DFT results

clean (100) surface of germanium with p(2×2) ordering of buckled dimers, surface Ge atom (bonded to 4 Ge, and to Al of the adsorbate; 1.9 Å below the adsorbate-free surface's top heavy atom) beside the adsorbed product of the step AlMe2* → AlMe* + Me* (earlier: AlMe3 monomer dissociates at its bond to Me), at a coverage of 0.78/nm²
functional: r2SCAN+rVV10
remark: the product may have lower forms
shortest Ge–Ge bond: 2.41 Å
upper end of the Ge–Ge bond-length range: 2.54 Å
length of the Ge-Al bond to the adsorbed species: 2.80 Å